r²SCAN gives CuAuSn in I4/mmm (remark: not checked against measurements) a PDOS_Cu-s(EF)/ΣPDOS(EF) of 5 %, a Cu p contribution to the projected density of states at the Fermi level of 5 %, a percentage Cu d character of the projected density of states at the Fermi level of 11 %, a PDOS_Au-s(EF)/ΣPDOS(EF) of 7 %, an Au p contribution to the projected density of states at the Fermi level of 5 % and a percentage Au d character of the projected density of states at the Fermi level of 10 %.

r²SCAN gives LaOs₂Si₂ in I4/mmm (remark: not checked against measurements) a percentage Os d character of the projected density of states at the Fermi level of 48 %, a PDOS_Si-s(EF)/ΣPDOS(EF) of 3 %, a Si p contribution to the projected density of states at the Fermi level of 16 % and a percentage Si d character of the projected density of states at the Fermi level of 1 %.

r²SCAN gives Pd₅AgP in P4/mmm (remark: not checked against measurements) a PDOS_Pd-s(EF)/ΣPDOS(EF) of 13 %, a Pd p contribution to the projected density of states at the Fermi level of 5 %, a percentage Pd d character of the projected density of states at the Fermi level of 55 %, a PDOS_Ag-s(EF)/ΣPDOS(EF) of 4 %, an Ag p contribution to the projected density of states at the Fermi level of 1 % and a percentage Ag d character of the projected density of states at the Fermi level of 6 %.

r²SCAN gives LuOs₂Si₂ in I4/mmm (remark: not checked against measurements) a PDOS_Si-s(EF)/ΣPDOS(EF) of 2 %, a Si p contribution to the projected density of states at the Fermi level of 11 % and a percentage Si d character of the projected density of states at the Fermi level of 1 %.